GeBi₂Te₄ in R3̄m, neutral Bi-on-Ge antisite defect, vs. pure elements, 28 atoms/cell | rVV10 | formation energy 0.28 eV
SrPbPI in R3m | HSE03 | calculated band gap 1.89 eV
α-cristobalite silicon(IV) oxide(100), 7.6 Å thick | Tersoff (force field) | surface energy 1.28 J/m²; vs expt.: SiO2 (phase not stated): mean surface energy 0.2577 J/m² (powder, filler surface in air, sum of dispersion and polar components, gravimetric wetting measurement)
InGaAlN₃ in P3m1, neutral In vacancy defect (site 2 of 2), 36 atoms/cell | DFT (PBEsol) | mean outward shift of the defect site's first shell of neighbours 0.029 Å | largest shift of a host atom 0.176 Å